Simulation summary

1. K2BaSbF [#123]: r2SCAN+rVV10 EFG Vzz (F) 1.85 ×10²¹ V/m², EFG asymmetry (F) 0.00
2. C6H10INO2 [#2]: r2SCAN+rVV10 modulus of rigidity 6.3 GPa, elastic modulus 16.1 GPa, ν 0.28, calculated density 2.16 g/cc, K 11.6 GPa, universal elastic anisotropy index 1.8
3. CaPdAu2 [#123]: r2SCAN average Bader volume per Ca atom 11.5 Å³, average Bader volume per Pd atom 18.9 Å³, average Bader volume per Au atom 21.7 Å³
4. PtSc6Se3S2 [#12]: r2SCAN EFG Vzz (S) -0.26 ×10²¹ V/m², EFG asymmetry (S) 0.05, S quadrupolar coupling magnitude 0.440 MHz, max. NQR freq. (S) 0.220 MHz
5. Ti5Pt6Cu [#71]: r2SCAN density of states at the Fermi energy including spin-orbit interaction 0.55 per eV per atom, E_coh (SOC) 5.73 eV/atom
6. TaVCo2 [#123]: r2SCAN net magnetic moment μ 0.96 μB/atom
7. YNi4Sn6 [#121]: r2SCAN number of electrons in occupied 4d states per Y atom 2.2, centroid of the occupied Y 4d PDOS (EF = 0) -2.89 eV, number of electrons in occupied 3d states per Ni atom 9.0, centroid of the occupied Ni 3d PDOS (EF = 0) -2.37 eV, number of electrons in occupied 5s states per Sn atom 1.5, centroid of the occupied Sn 5s PDOS (EF = 0) -7.92 eV
8. Sr3Mg7Zn2 [#166]: r2SCAN formation enthalpy -0.11 eV/atom
9. Cs2IrBrCl5 [I4mm]: r2SCAN+rVV10 VB1–VB2 splitting in the spin channel of the VBM 0.04 eV
10. CaLaIr2Zn [Imm2]: r2SCAN partial DOS of Ca 3d states at EF per eV and Ca atom 0.18, partial DOS of La 5d states at EF per eV and La atom 0.44, partial DOS of La 4f states at EF per eV and La atom 0.053, partial DOS of Ir 5d states at EF per eV and Ir atom 0.30, partial DOS of Zn 3d states at EF per eV and Zn atom 0.012
11. SrHF (strontium hydride fluoride) [#62]: r2SCAN shifted to the HSE06 gap refractive index for 589 nm light polarised parallel to the a-axis 1.65, b-axis refractive index at 589 nm 1.63, refractive index nc at 589 nm 1.62
12. Cs2U2ZrSe6 [C2/m]: r2SCAN+rVV10 formation enthalpy -1.62 eV/atom